Calculated properties

LiSr7Ir16O48 in Cm | DFT (r2SCAN) | bulk modulus 94 GPa
ordered In₀.₅Al₀.₅P in Pmn2₁ | DFT (r2SCAN) | bulk modulus 79 GPa
MgCr3N4 in P21/m | DFT (r2SCAN) | bulk modulus 246 GPa
K₆Na₃Al₃H₄F₁₄ in Immm | DFT (r2SCAN) | bulk modulus 47 GPa
Cs₅Nb₁₂O₃₂ in P2/m | DFT (r2SCAN) | bulk modulus 55 GPa
Li₂SrGeS₄ in I4̄2m | DFT (r2SCAN) | bulk modulus 45 GPa
Be₂Ge₃As₂Te in P4̄m2 | r2SCAN+rVV10 | bulk modulus 73 GPa
Tl2TiO3 in Pnma | r2SCAN+rVV10 | bulk modulus 34 GPa
Mg₉PtAu₈Sn₅Ge₄ in I4̄m2 | DFT (r2SCAN) | bulk modulus 82 GPa
MgNiPt4Zn4 in P4/m | DFT (r2SCAN) | bulk modulus 176 GPa
Cs₂Ga₂Te₅ in C2/c | DFT (PBEsol) | bulk modulus 12 GPa
Tl₂Ge₂O₇ in Fd3̄m | DFT (r2SCAN) | bulk modulus 208 GPa